DFT results

Formula  Symmetry  Theory  Result
Sc₃Zr₃In₂  No. 47  r²SCAN  number of 3d electrons per scandium atom in filled states 1.8; occupied Sc 3d band center relative to the Fermi level -1.29 eV; number of 4d electrons per zirconium atom in filled states 3.2; occupied Zr 4d band center relative to the Fermi level -1.34 eV; number of 5s electrons per indium atom in filled states 1.2; occupied In 5s band center relative to the Fermi level -6.14 eV
Rb₄Ce₃BiS₈  No. 166  r2SCAN+rVV10  average electron effective mass 11.00 m₀
SrAu4ZnIn  I-4m2  r²SCAN  average Bader volume of Sr 17.2 Å³; average Bader volume of Au 23.3 Å³; average Bader volume of Zn 14.1 Å³; average Bader volume of In 17.3 Å³
NiIr3  Cmmm  r²SCAN  atomic volume 14 Å³ per atom
Ca₃Ta₃NbN₈  No. 166  r²SCAN  reflectivity (450 nm) 31 %; reflectivity (550 nm) 28 %; reflectivity (633 nm) 18 %; reflectivity (650 nm) 17 %
LiTlSm₂S₄  No. 63  r2SCAN+rVV10  electron effective mass m_e* along the a direction 0.31 m₀; electron effective mass along the b axis 0.88 m₀; electron effective mass along c 4.8 m₀
Bi5Ru2O12  C2/m  r²SCAN  number of 2p electrons per oxygen atom in filled states 4.9; centre of gravity of the occupied O 2p states with respect to the top of the valence band -3.55 eV
GaPuF6  R-3m  r²SCAN  average electron effective mass 8.50 m₀
Sc5Zn4Al  P4/mmm  r²SCAN  atomic volume 19 Å³ per atom
Ti₅WIr₄  No. 123  r²SCAN  Ti–Ir nearest-neighbor distance 2.65 Å; Ti–W nearest-neighbor distance 2.69 Å
ScZr₂Au₆  No. 12  r²SCAN  maximum ρλ over the transport axes 28.2 ×10⁻¹⁶ Ω m²
Y₄PtGa₁₂  No. 229  r²SCAN  yttrium electric field gradient (V_zz) 4.88 ×10²¹ V/m²; EFG asymmetry parameter η at the Y site 0.00; platinum electric field gradient (V_zz) 0.00 ×10²¹ V/m²